Density: calculated and measured

Zr4Al3 (P6/mmm): calculated: DFT-PBE 5.34 g/cm³; DFT-r2SCAN 5.36 g/cm³ | expt.: 5.3 g/cm³ (theoretical density); 5.372 g/cm³ (X-ray density)
ceria (CeO2): calculated: DFT (LDA) 7.412 g/cm³; DFT-PBEsol 7.269 g/cm³; DFT-r2SCAN 7.11 g/cm³ | expt.: 7132 kg/m³, or 7.132 g/cm³ (296 K); 7.13 g/cm³ (298 K)
PbZrO3 (Pm-3m): calculated: DFT (LDA) 8.299 g/cm³ | expt.: 7.9826 g/cm³ (cubic perovskite, 520 K, X-ray density from lattice constant)
thortveitite-type Mn2P2O7 (C2/m): calculated: r2SCAN+U+rVV10 3.75 g/cm³; DFT (LDA) 3.867 g/cm³; DFT-PBE 3.615 g/cm³ | expt.: 3.71 g/cm³; 3.707 g/cm³; 3.7 g/cm³
NH4CdCl3 (Pnma): calculated: r2SCAN+rVV10 3.01 g/cm³ | expt.: 2.92 g/cm³ (orthorhombic); 2.93 g/cm³
alpha-PbO2-type MnF2: calculated: r2SCANh 4.04 g/cm³; DFT-r2SCAN 4.03 g/cm³; DFT-HSE06 3.94 g/cm³ | expt.: 3.99 g/cm³ (orthorhombic high-pressure phase (II), X-ray density, X-ray diffraction)
Sm3CuSiS7 (P63): calculated: DFT-r2SCAN 5.06 g/cm³; r2SCANh 5.07 g/cm³; r2SCAN+rVV10 5.13 g/cm³ | expt.: 5.143 g/cm³ (hexagonal, calculated from X-ray cell)
CdCrO4 (Cmcm): calculated: DFT-PBE 4.19 g/cm³; DFT-r2SCAN 4.41 g/cm³; r2SCAN+U 4.41 g/cm³ | expt.: 4.5 g/cm³ (orthorhombic, 298 K); 4.42 g/cm³